Simulation summary

According to WC, Sr2TaO4 (I4/mmm, tetragonal) ([100] axis strained uniaxially by -1.5%) has a theoretical energy gap of 0.00 eV.
At the PBEsol+D3 level, AgSbS2 (Pma2) shows a theoretical energy gap of 0.00 eV. Measurements on AgSbS2 (phase not stated) find a band gap of 1.72 eV.
According to HSE, Sn4HgSeTe4 (I4mm, tetragonal) (shear strain of +3% between the [110] and [001] directions) has a theoretical energy gap of 0.00 eV.
At the DFT-LDA level, Na2LiSbTe4 (I-4) shows a theoretical energy gap of 0.22 eV.